r2SCAN predicts that YPd2Ge2 [P4/nmm] has an interband contribution to ε2 at 3 eV of 8.3 and an interband contribution to ε2 at 5 eV of 7.2. r2SCAN predicts that CaAlTeO6 [P-31c] has an elastic tensor component C11 of 244 GPa, an elastic tensor component C12 of 114 GPa, an elastic tensor component C13 of 68.0 GPa, an elastic tensor component C33 of 115 GPa, an elastic tensor component C44 of 39.4 GPa and an elastic tensor component C15 of 5.7 GPa. r2SCAN+rVV10 gives CuBrCl [Cm] a magnetic moment of 0.00 Bohr magnetons per atom. r2SCAN+U gives Ba2AcNpO6 [P2_1/c] a n(Ba 5p) per atom summed over filled states of 5.9, an occupied Ba 5p band centre relative to the VBM of -12.11 eV, a n(Ac 6d) per atom summed over filled states of 1.1, an occupied Ac 6d band centre relative to the VBM of -3.27 eV, a n(Ac 5f) per atom summed over filled states of 0.5 and an occupied Ac 5f band centre relative to the VBM of -2.65 eV.